a shorted capacitor of polar (Pca21) ZrO2 (001) between Ti-ended TiN(111) electrodes, 8 cation planes thick, rock-salt TiN strained to fit the film, abrupt single-domain model, polarization counted from cubic fluorite, with 1/2 O added and 1/2 H added for each outermost cation at its top interface, polarized toward the top interface; r2SCAN+rVV10 (remark: not checked against measurements; includes any change in the interface's reconstruction); energy change from the stoichiometric interface (relative to O2 and H2 at 0 K, uncorrected): -6.42 eV per OH added
shorted FeCAP made of (001)-oriented Pca21 Hf0.5Zr0.5O2 and (100)-oriented, oxygen-terminated IrO2 electrodes, 8 cation planes thick, ordered alloy, rutile IrO2 strained to fit the film, abrupt single-domain model, polarization counted from cubic fluorite, with 1/2 O added and 1/2 H added for each outermost cation at its top interface, polarized away from the top interface; PBEsol on r2SCAN+rVV10 geometries (remark: not checked against measurements; the reference film became distorted at an interface; includes any change in the interface's reconstruction); energy change from the stoichiometric interface (relative to O2 and H2 at 0 K, uncorrected): -0.85 eV per OH added
ferroelectric orthorhombic (Pca2_1) Hf0.5Zr0.5O2(111) sandwiched between short-circuited Ir(111) electrodes, 6 cation planes thick, ordered alloy, fcc Ir strained to fit the film, abrupt single-domain model, polarization counted from cubic fluorite, with 1/2 O added and 1/2 H added for each outermost cation at its top interface, polarized away from the top interface; r2SCAN+rVV10 (remark: not checked against measurements; includes any change in the interface's reconstruction); energy change from the stoichiometric interface (relative to O2 and H2 at 0 K, uncorrected): -2.32 eV per OH added